## bixbyite In₂O₃, Cu on the In site (Cu_{In}), charge 0, spin 1, on the In site with 6 O at a mean 2.18 Å, about S6 symmetry, nucleus: In with 6 O at 2.18 to 2.19 Å, 5.07 Å from the atom with the most spin, mean of 6 alike
DD-PBE0 on HSE06 geometries results
¹¹⁵In nuclear quadrupole coupling constant: 154 MHz
∫(ρ↑ − ρ↓) dV over the atom's Voronoi cell: 0.000 electrons

## InGaZnO4 (P2/m), N on O's site next to N on O's site, Ga and Zn ordered in rows, charge +3, spin 1/2, on the O site with 2 Ga and 2 Zn at a mean 1.99 Å and the O site with 1 Ga and 3 In at a mean 2.15 Å, about Cs symmetry, nucleus: In with 6 O at 2.10 to 2.40 Å and 1 N at 2.35 Å, 2.35 Å from the atom with the most spin
PBEsol on HSE06 geometries results
¹¹⁵In nuclear quadrupole coupling constant: 146 MHz
∫(ρ↑ − ρ↓) dV over the atom's Voronoi cell: 0.026 electrons